Calculated properties

crystal  symmetry  case  functional  remark  result
LuAu2  I4/mmm  r2SCAN structure  DFT-HSE06  -  mean Fermi velocity v_F 9.70 ×10⁵ m/s
the reaction CH3OH* → CH3O* + H* on Mo(110) precovered with 6.2 Br per nm²  -  1.12 nm² cell  harmonic transition-state theory on rev-vdW-DF2  this method missed its lab check on clean surfaces' barriers; any barrier to entering the layer is left out  log10(reaction probability per collision from the gas) at 300 °C, site blocking by the layer ignored 0.0
CH2C adsorbed on Si-terminated HfSi(210) (axes b < c < a)  -  -  r2SCAN+rVV10//rev-vdW-DF2  the same calculation in rev-vdW-DF2 missed its lab check  formation energy referenced to gas-phase CH4 and H2 2.34 eV
elementary step H2O* + Cl* → HCl* + OH* on Co/Si-terminated CoSi(100)  -  -  harmonic transition-state theory on RPBE//rev-vdW-DF2  only an estimate, as no saddle converged  200 °C forward rate constant per site at unit coverages, log10(k/s⁻¹) 6.7; 300 °C forward rate constant per site at unit coverages, log10(k/s⁻¹) 7.6; 400 °C forward rate constant per site at unit coverages, log10(k/s⁻¹) 8.2; log10(k_rev/s⁻¹) at 300 °C, per site at unit coverages 11.4
tetragonal copper dialuminide (CuAl2)  I4/mcm  isolated [110] nanowire with a diameter of 0.95 nm, made, longitudinal transport at 300 K, one 42-atom Al28Cu14 unit per period  PBEsol on rescaled r2SCAN geometries  not checked against measurements  ballistic Landauer conductance 4.06 G₀; ballistic electrical conductance divided by cross-section area 0.440 ×10¹⁵ S/m²; (G_bal/A)/(G_bal/A)_bulk 0.490; fraction of bulk conductivity at the same constant scattering time 0.196
gas-phase reaction CH2CCHC(CH2)OH → CH2CCHC(CH2)O + H  -  -  a collision-limit estimate on ωB97M(2)//PBE0-D3(BJ) with Lindemann falloff  not checked against measurements  log10 of an upper bound on the rate constant in s⁻¹ at 300 °C, in 100 Pa of N2 -15.2
pristine TiN(100)  -  tricarbonyl(trimethylenemethane)ruthenium adsorbed on a full inhibitor layer of butanethiol (bound by BuSH → C4H9S* + ½ H2; 5.6 per nm²), 1.78 nm² surface unit cell  rev-vdW-DF2//r2SCAN+rVV10  not checked against measurements; its electronic state is in doubt; the reference layer relaxed to a lower form  molecular ΔE_ads (negative for binding) -0.25 eV
pristine RuAl(110)  -  surface Ru atom (bonded to 6 Al and 4 Ru, and to Cl and Mo of the adsorbate; 0.3 Å above the adsorbate-free surface's top heavy atom) beside reacted MoO2Cl2 (split into Cl2MoO (on Al and Ru) and O (on Al and Ru)), surface coverage 1.00 nm⁻²  PBEsol ΔSCF on r2SCAN+rVV10 geometries  its lab check passed, but had no case like this; its calibration, in a metal, may not carry over; other products may be lower  E_B(Ru 3d5/2) (E_F = 0, calibrated to one experimental line) 279.16 eV